First-principles data

At the LDA level, a neutral Al vacancy in alpha-Al2O3 [R-3c] (40-atom cell) shows a net spin magnetisation per cell of 3 μB and a largest local magnetic moment (spin contribution) of 0.384 μB.
At the LDA level, a CoNiSi4(11-20) slab [R-3m] (7.5 Å thick layer) shows a calculated bandgap of 0.00 eV.
According to PBEsol, a B27 SiTi(100) slab (6.5 Å thick layer) (remark: doubtful: it includes the strain energy of another functional's geometry) has a specific surface energy of 2.50 J/m2.
At the optB88-vdW level, a CNbV(010) slab [P21/m] (7.5 Å thick layer) (remark: doubtful: it includes the strain energy of another functional's geometry) shows a specific surface energy of 3.17 J/m2.
At the optB88-vdW level, CNNbZr [P4/mmm] shows a DOS near EF (about ±0.4 eV) of 0.364 states/eV per atom.
At the PBE level, a sheet of SnZnSe2 [R3m] (2 layers) (remark: doubtful) shows an ionization energy of 4.52 eV.
According to PBEsol, a slab cut parallel to the (101) plane of H2Ti (approximately 8 Å thick) has a DOS near EF (about ±0.2 eV) of 0.566 states/eV per atom.
At the PBEsol level, Ge2NiPd [Pmn21] shows a lattice parameter a of 3.519 angstrom, a unit-cell edge length b of 5.537 angstrom, a unit-cell edge length c of 5.978 angstrom, a mass density of 8.851 g/cm^3, an average nearest-neighbour interatomic distance of 2.405 angstrom and a shortest interatomic distance d_min of 2.397 angstrom.